First-principles data

Crystal, Symmetry, System, Theory, Average nearest-neighbor distance ⟨d_NN⟩ [Å], Film thickness (nucleus to nucleus) [Å], Shortest nearest-neighbor distance [Å]
AlZn3Ag3, #176, "(0001) surface plane, t_film = 6.7 Å", r²SCAN, 2.752, 4.725, 2.722
PtCo4Fe, #191, "(10-10) surface plane, t_film = 6.9 Å", GGA-PBEsol, 2.310, 5.529, 2.207
IrYCa, #216, "(110) surface plane, t_film = 11.9 Å", r²SCAN, 2.824, 10.14, 2.669
cadmium selenate, #31, "(100) surface plane, t_film = 6.6 Å", r²SCAN, 1.747, 5.860, 1.642
BiIrP, #14, "(001) surface plane, t_film = 5.9 Å", r²SCAN, 2.393, 4.466, 2.207
ZnRhRuTi, #99, "(110) surface plane, t_film = 4.3 Å", r²SCAN, 2.499, 2.519, 2.437
FeTiP, #62, "(001) surface plane, t_film = 6.7 Å", GGA-PBEsol, 2.321, 5.541, 2.229
NbTa2O6, #136, "(001) surface plane, t_film = 13.0 Å", r²SCAN, 1.979, 11.74, 1.937